Simulation summary

With LDA, we obtain for CoNi₃Al₄Si₄ (P2₁/m) (m/n superlattice, m = 4, n = 4) a mean distance from Si to its 4 nearest neighbours of 2.312 Å and a mean distance from Al to its 4 nearest neighbours of 2.410 Å.
With r2SCAN, we obtain for SiGe (Pmma) (m/n superlattice, m = 2, n = 2) a mean distance from Si to its 4 nearest neighbours of 2.385 Å.
Calculations on SiGeN2O (Cm) (1 + 1 superlattice) with PBE yield a mean distance from Si to its 4 nearest neighbours of 1.724 Å and a mean distance from Ge to its 4 nearest neighbours of 1.838 Å.